Calculated properties

tetragonal CrCuAl in I4mm, tetragonal was studied in GGA-PBEsol (remark: not the ground state; doubtful), where its density of states within about 0.2 eV of the Fermi energy equals 0.786 states/eV per atom, its ⟨vF⟩ equals 2.549 10⁵ m/s, its elastic tensor component C11 equals 319.8 GPa, its elastic tensor component C12 equals 57.19 GPa, its elastic tensor component C13 equals 134.4 GPa and its elastic tensor component C33 equals 234.9 GPa. Within SCAN, cubic Cd3SbCl3 in Pm-3m, cubic (cell parameters taken from Cd3SbBr3) is found to have a density of states within about 0.2 eV of the Fermi energy of 0.086 states/eV per atom. trigonal NbTi2O6 in P-31m, trigonal was studied in mBEEF, where its density of states within about 0.2 eV of the Fermi energy equals 0.476 states/eV per atom, its spin polarization around the Fermi energy equals 88.53 % and its maximum spin magnetic moment on a single atom equals 0.357 μ_B. tetragonal ordered PtCdSe0.5Te1.5 in I4/mmm, tetragonal was studied in LDA, where its density of states within about 0.2 eV of the Fermi energy equals 0.463 states/eV per atom. Within LDA, Sr3Al2Cd4 in C2/m (on the lattice of Sr3Al2Sn4) is found to have a density of states within about 0.2 eV of the Fermi energy of 0.548 states/eV per atom. trigonal Rh2Au in P-3m1, trigonal was studied in r²SCAN, where its density of states within about 0.2 eV of the Fermi energy equals 1.290 states/eV per atom, its ⟨vF⟩ equals 3.624 10⁵ m/s, its VRH shear modulus G equals 85.46 GPa, its VRH Young's modulus equals 227.2 GPa, its elastic tensor component C11 equals 373.7 GPa and its elastic tensor component C12 equals 167.6 GPa. RhPtAl2 in Fm-3m was studied in rSCAN, where its density of states within about 0.2 eV of the Fermi energy equals 0.615 states/eV per atom and its ⟨vF⟩ equals 5.154 10⁵ m/s. CrRh6Ag in P4/mmm was studied in PBEsol+SOC, where its density of states within about 0.2 eV of the Fermi energy equals 1.061 states/eV per atom, its maximum spin magnetic moment on a single atom equals 0.868 μ_B and its magnitude of the largest atomic orbital magnetic moment equals 0.011 μ_B. Within LDA, RuIrCu2Al2 in Fmm2 is found to have a density of states within about 0.2 eV of the Fermi energy of 0.517 states/eV per atom. Within r²SCAN, orthorhombic In4NSb3 in Pmm2, orthorhombic is found to have a density of states within about 0.2 eV of the Fermi energy of 0.102 states/eV per atom. tetragonal Sc2FeAg in P4/mmm, tetragonal was studied in GGA-PBEsol, where its density of states within about 0.2 eV of the Fermi energy equals 0.545 states/eV per atom and its ⟨vF⟩ equals 4.373 10⁵ m/s. Within HSE06, trigonal NiAgPd2Al2 in P3m1, trigonal is found to have a density of states within about 0.2 eV of the Fermi energy of 0.320 states/eV per atom. tetragonal V2Al in I4/mmm, tetragonal (cell parameters taken from Nb2Al) was studied in LDA, where its density of states within about 0.2 eV of the Fermi energy equals 1.291 states/eV per atom and its ⟨vF⟩ equals 2.089 10⁵ m/s. Within vdW-DF-cx, tetragonal NiCu3Al in I4mm, tetragonal (at 2.5 gigapascals) is found to have a density of states within about 0.2 eV of the Fermi energy of 0.430 states/eV per atom. Within r²SCAN, tetragonal Ag2CuSbTe4 in I-42m, tetragonal is found to have a density of states within about 0.2 eV of the Fermi energy of 0.356 states/eV per atom. rhombohedral TcCuF6 in R-3, rhombohedral was studied in r²SCAN (remark: doubtful: the average over energy may be far from the value at the Fermi level itself, and can even change the other way), where its density of states within about 0.2 eV of the Fermi energy equals 1.490 states/eV per atom. orthorhombic Ba2PtPdGe4 in Amm2, orthorhombic was studied in r²SCAN, where its density of states within about 0.2 eV of the Fermi energy equals 0.341 states/eV per atom. Within r²SCAN, B2 WMo in Pm-3m (+1% biaxial strain in the (001) plane) is found to have a density of states within about 0.2 eV of the Fermi energy of 0.478 states/eV per atom, a ⟨vF⟩ of 6.400 10⁵ m/s, an elastic strain energy of 5.171 meV/atom and a ⟨σ∥⟩ (tension positive) of 5.549 GPa. tetragonal PbSnZnSe3 in I4mm, tetragonal (at 2 gigapascals) was studied in r2SCAN+rVV10 (remark: doubtful: the average over energy may be far from the value at the Fermi level itself, and can even change the other way), where its density of states within about 0.2 eV of the Fermi energy equals 0.100 states/eV per atom. Within r²SCAN, FeAg8 in I4/mmm is found to have a density of states within about 0.2 eV of the Fermi energy of 0.599 states/eV per atom, a spin polarization around the Fermi energy of -56.97 % and a maximum spin magnetic moment on a single atom of 3.194 μ_B. Within PBEsol+SOC, cubic Ca2Pt in Fm-3m, cubic is found to have a density of states within about 0.2 eV of the Fermi energy of 0.243 states/eV per atom. orthorhombic PtNi7 in Cmmm, orthorhombic (+1.6% equibiaxial strain in (001)) was studied in GGA-PBEsol, where its density of states within about 0.2 eV of the Fermi energy equals 1.632 states/eV per atom, its spin polarization around the Fermi energy equals -76.37 %, its maximum spin magnetic moment on a single atom equals 0.661 μ_B, its elastic strain energy equals 4.475 meV/atom and its ⟨σ∥⟩ (tension positive) equals 3.927 GPa. Ba3SrMg4 in P4/mmm was studied in LDA, where its density of states within about 0.2 eV of the Fermi energy equals 0.755 states/eV per atom. tetragonal Fe4IrAl5 in P4/mmm, tetragonal (+1.6% equibiaxial strain in (001)) was studied in GGA-PBEsol, where its density of states within about 0.2 eV of the Fermi energy equals 0.905 states/eV per atom, its spin polarization around the Fermi energy equals -69.98 %, its maximum spin magnetic moment on a single atom equals 0.770 μ_B, its elastic strain energy equals 6.241 meV/atom and its ⟨σ∥⟩ (tension positive) equals 4.889 GPa.